r²SCAN run on L12 uranium trialuminide, Si incorporated on the Al sublattice (Si_{Al}), 1 of 24 replaced (remark: not the ground state) finished: DOS within ~0.4 eV of EF = 0.721 states/eV per atom, spin polarization near EF = 39.06 %, largest local magnetic moment (spin contribution) = 2.250 μB
HSE run on Sc₄SbTe₄ (space group C2/m, monoclinic), neutral Te vacancy (V_{Te}) (4-fold site), 27-site supercell finished: DOS within ~0.4 eV of EF = 0.378 states/eV per atom
DFT-LDA run on Sc5Co2Ag (space group Fmmm), Cd substituting for Ag, 1 in 4 finished: DOS within ~0.4 eV of EF = 1.057 states/eV per atom
GGA-PBEsol run on Co₅Ni₄ intermetallic (space group I4/mmm, tetragonal) finished: DOS within ~0.4 eV of EF = 1.100 states/eV per atom, spin polarization near EF = -59.41 %, largest local magnetic moment (spin contribution) = 1.675 μB
rVV10 run on ordered BaRuAs₀.₅P₀.₅ (space group Imma, orthorhombic) finished: DOS within ~0.4 eV of EF = 0.650 states/eV per atom
r²SCAN run on 1T-vanadium(IV) sulfide (space group P3̄m1, trigonal), Sc incorporated on the vanadium sublattice (Sc_{V}), 1 of 9 replaced finished: DOS within ~0.4 eV of EF = 0.453 states/eV per atom, spin polarization near EF = 72.25 %, total magnetic moment per cell = 7.217 μB, largest local magnetic moment (spin contribution) = 1.147 μB
DFT-LDA run on zirconium tantalum platinum selenide (ZrTa₂Pt₂Se₁₀) (space group P3̄m1, trigonal), neutral Pt vacancy (V_{Pt}), 45-site supercell finished: DOS within ~0.4 eV of EF = 0.381 states/eV per atom
r²SCAN run on YURh4B4C2 (space group Cmmm) finished: DOS within ~0.4 eV of EF = 0.483 states/eV per atom, spin polarization near EF = 45.26 %, largest local magnetic moment (spin contribution) = 1.867 μB
GGA-PBEsol run on B2 neptunium monotelluride, P incorporated on the Te sublattice (P_{Te}), 1 of 16 replaced finished: DOS within ~0.4 eV of EF = 2.870 states/eV per atom, spin polarization near EF = 88.86 %, total magnetic moment per cell = 75.42 μB, largest local magnetic moment (spin contribution) = 4.034 μB
r²SCAN run on hafnium molybdenum carbide (Hf₄MoC₅) (space group R3̄m, rhombohedral), neutral Hf vacancy (V_{Hf}) (site 2 of 2), 30-site supercell finished: DOS within ~0.4 eV of EF = 0.382 states/eV per atom
GGA-PBEsol run on NiZn₆ intermetallic (space group Cmcm, orthorhombic), Al incorporated on the Zn sublattice (Al_{Zn}) (next to 2 Ni and 7 Zn), 1 of 24 replaced finished: DOS within ~0.4 eV of EF = 0.265 states/eV per atom
HSE run on Ag2PO4 (space group I4/mmm) finished: DOS within ~0.4 eV of EF = 0.324 states/eV per atom
AM05 run on ScZrSnC (space group P-6m2), neutral Sn interstitial, 32-atom cell finished: DOS within ~0.4 eV of EF = 0.357 states/eV per atom
SOGGA11 run on ordered Ta₀.₇₅Nb₀.₂₅CoP (space group Pm, monoclinic) finished: DOS within ~0.4 eV of EF = 0.719 states/eV per atom, E_mix (ref. TaCoP and NbCoP, both Pnma) = -2.121 meV atom⁻¹
r²SCAN run on scandium copper oxide (ScCu₂O₄) (space group I4₁/a, tetragonal), neutral Sc vacancy (V_{Sc}), 28-site supercell finished: DOS within ~0.4 eV of EF = 0.300 states/eV per atom, spin polarization near EF = 8.12 %, total magnetic moment per cell = 0.270 μB, largest local magnetic moment (spin contribution) = 0.054 μB
AM05 run on La₂SbTe₃ (space group P4/nmm, tetragonal), P incorporated on the Te sublattice (P_{Te}) (site 1 of 3), 16.7% P substitution finished: DOS within ~0.4 eV of EF = 0.240 states/eV per atom